First-principles data

Crystal, Case, Method, Remark, "Highest occupied energy level vs. that of the polar Pca2_1 polymorph, aligned on the anions [eV]", Conduction-band offset relative to the polar Pca21 phase (anion-aligned) [eV]
Te-doped monoclinic ZrO2 (P21/c) with 6.25% of cation sites substituted, "no applied stress, one SQS realization with cell contents Zr30Te2O64", HSE06 on r²SCAN+rVV10 geometries, not checked against measurements, -0.10, -0.25
"antipolar orthorhombic Hf0.5Zr0.5O2 (space group Pbca) with substitutional calcium at 3.12% of cation sites, charge-compensating vacancies at 1.56% of O sites and uncompensated vacancies at another 1.56% of O sites", "no applied stress, one SQS realization with cell contents Zr16Hf15CaO62", HSE06 on r²SCAN+rVV10 geometries, not checked against measurements, 0.10, 0.07
tetragonal (P42/nmc) Hf0.75Zr0.25O2 with uncompensated vacancies on 1.56% of the O sites, "stress-free, one quasi-random Hf24Zr8O63 cell", HSE06 on r²SCAN+rVV10 geometries, not checked against measurements, 0.18, 0.05
N-doped tetragonal (P42/nmc) ZrO2 with N on 3.12% of anion sites and charge-compensating O vacancies on 1.56% of O sites, Zr32O61N2 cell at its equilibrium lattice parameters, HSE06 on r²SCAN+rVV10 geometries, not checked against measurements, 0.22, 0.54
non-polar orthorhombic (Pbcn) HfO2 with Sc on 12.5% of the cation sites and Ta on 12.5% of the cation sites, "stress-free, one quasi-random Hf24Sc4Ta4O64 cell", HSE06 on r²SCAN+rVV10 geometries, not checked against measurements, -0.35, 0.19
"vacancy-compensated antipolar Pbca-ZrO2 (3.12 cation% La, 3.12 cation% Ga, 1.56% of O sites vacant)", "no applied stress, one SQS realization with cell contents Zr30LaGaO63", HSE06 on r²SCAN+rVV10 geometries, not checked against measurements, -0.07, 0.13
N-doped tetragonal (P42/nmc) Hf0.5Zr0.5O2 with N on 3.12% of anion sites and charge-compensating O vacancies on 1.56% of O sites, "no applied stress, one SQS realization with cell contents Hf16Zr16O61N2", HSE06 on r²SCAN+rVV10 geometries, not checked against measurements, 0.13, 0.67
"Sn:Hf0.5Zr0.5O2 in the non-polar Pbcn phase, 6.25% Sn on cation sites", "no applied stress, one SQS realization with cell contents Hf15Zr15Sn2O64", HSE06 on r²SCAN+rVV10 geometries, not checked against measurements, -0.40, 0.11
antipolar orthorhombic (Pbca) ZrO2 co-doped with 3.12 cat.% Ca and 3.12 cat.% Mo, "no applied stress, one SQS realization with cell contents Zr30CaMoO64", HSE06 on r²SCAN+rVV10 geometries, not checked against measurements, -0.13, -0.05
antipolar orthorhombic (Pbca) Hf0.5Zr0.5O2 with In on 12.5% of the cation sites and Ta on 12.5% of the cation sites, "stress-free, one quasi-random Hf12Zr12In4Ta4O64 cell", HSE06 on r²SCAN+rVV10 geometries, not checked against measurements, -0.02, -0.07
tetragonal (P42/nmc) ZrO2 with Lu on 6.25% of the cation sites and compensating vacancies on 1.56% of the O sites, "stress-free, one quasi-random Zr30Lu2O63 cell", HSE06 on r²SCAN+rVV10 geometries, not checked against measurements, -0.09, 0.65
"(In, Ta)-codoped t-ZrO2 (P42/nmc) with dopants on 12.5% and 12.5% of cation sites, respectively", "no applied stress, one SQS realization with cell contents Zr24In4Ta4O64", HSE06 on r²SCAN+rVV10 geometries, not checked against measurements, -0.11, 0.11
antipolar orthorhombic (Pbca) Hf0.5Zr0.5O2 with Y on 3.12% of the cation sites and Ta on 3.12% of the cation sites, "stress-free, one quasi-random Hf15Zr15YTaO64 cell", HSE06 on r²SCAN+rVV10 geometries, not checked against measurements, -0.13, -0.10
antipolar orthorhombic Hf0.5Zr0.5O2 (space group Pbca) with substitutional vanadium at 12.5% of cation sites and charge-compensating vacancies at 3.12% of cation sites, "no applied stress, one SQS realization with cell contents Zr14Hf13V4O64", HSE06 on r²SCAN+rVV10 geometries, not checked against measurements, -0.08, -0.22
monoclinic (P21/c) Hf0.5Zr0.5O2 with Sc on 6.25% of the cation sites and compensating vacancies on 1.56% of the O sites, "stress-free, one quasi-random Hf15Zr15Sc2O63 cell", HSE06 on r²SCAN+rVV10 geometries, not checked against measurements, 0.02, 0.04
m-phase HfO2 (P21/c) containing aluminum at 6.25% and tantalum at 6.25% of all cations, "no applied stress, one SQS realization with cell contents Hf28Al2Ta2O64", HSE06 on r²SCAN+rVV10 geometries, not checked against measurements, 0.05, -0.17